Simulation summary

An N atom (bonded to 1 H at 1.01 Å and 2 Si at 1.70 to 1.74 Å; 5.1 Å from the defect's centre; 2.9 Å into the amorphous Si3N4 from the other interface) at an N vacancy (charge -3; 5.8 Å into the amorphous Si3N4 from the interface) in a stack of SiO2-on-Si3N4 structure was studied in PBEsol ΔSCF on HSE06 geometries (remark: atoms' shifts narrowly missed their lab check; one small model of the interface; atoms move off their sites; a lower structure may be missing), where its N 1s binding energy shift with respect to the same atom without the defect equals -0.65 eV, its initial-state contribution to the N 1s core-level shift relative to the same atom without the defect equals -0.58 eV and its N 1s chemical shift due to final-state effects, relative to the same atom in the defect-free system equals -0.07 eV.
Within r2SCAN ΔSCF on r2SCAN+rVV10 geometries, an N atom (bonded to 2 C, and to Hf of the surface) of intact adsorbed pyridine on hydroxylated (001) face of monoclinic-phase HfO2 bearing 7.6 bridging OH groups per square nanometer (coverage 0.95 per nm²) (remark: not checked against measurements) is found to have a N 1s BE shift from N bonded to 2 C in gaseous pyridine of 0.34 eV, an initial-state part of the N 1s shift (relative to N bonded to 2 C in gaseous pyridine) of 1.76 eV and a final-state (screening) part of the N 1s shift (relative to N bonded to 2 C in gaseous pyridine) of -1.42 eV.
An N atom (in Cl3H3N2W; bonded to H, N and W) of the adsorbed product of the step N-WCl4* + N2H4 → N-WCl3(NHNH2)* + HCl (earlier: WCl5 binds at N-H and loses Cl as HCl) on β-Si3N4(0001) (6.0 NH2/nm², 6.0 NH/nm²) (coverage 0.67 per nm²) was studied in PBEsol ΔSCF on r2SCAN+rVV10 geometries (remark: not checked against measurements; the product may have lower forms), where its ΔEB(N 1s) relative to N coordinated by 2 H and one N in N2H4 gas equals -3.56 eV.
An N atom (bonded to 1 Al at 1.90 Å and 3 Ga at 1.95 to 2.00 Å; 3.1 Å from the defect's centre; 6.1 Å into the Al0.25Ga0.75N from the interface at the Ga face (0001) of GaN) at an N vacancy (charge 0; spin moment 1 μB; 6.1 Å into the Al0.25Ga0.75N from the interface at the Ga face (0001) of GaN) in a stack of fully strained Al0.25Ga0.75N epilayer on GaN(0001) was studied in r2SCAN ΔSCF on HSE06 geometries (remark: atoms' shifts narrowly missed their lab check; one small model of the interface; the alloy is an ordered stand-in; the mean of any spin-split line), where its N 1s binding energy shift with respect to the same atom without the defect equals -0.01 eV.
A substitutional B impurity at the Ga site complexed with the Be interstitial in GaN (gallium nitride) (charge +2, atom: N with 1 B at 1.55 Å, 1 Be at 1.86 Å and 3 Ga at 2.07 to 2.22 Å, 1.6 Å from the defect) was studied in PBEsol ΔSCF on r2SCAN geometries (remark: such values missed their lab check), where its N 1s binding energy shift with respect to the pristine bulk equals 1.52 eV.
An N atom (bonded to 1 N at 1.61 Å and 2 Si at 1.69 to 1.78 Å; 0.0 Å from the defect's centre; 3.6 Å into the amorphous Si3N4 from the interface at the Ga face (0001) of GaN) at an N dangling bond (backed by two Si) (charge +1; 3.6 Å into the amorphous Si3N4 from the interface at the Ga face (0001) of GaN) in a stack of GaN/Si3N4 heterostructure formed on the polar surfaces of GaN was studied in HSE06 ΔSCF (remark: atoms' shifts narrowly missed their lab check; one small model of the interface; includes this model's interface dipole), where its N 1s binding energy shift referenced to the average in the interior of defect-free GaN equals 1.58 eV.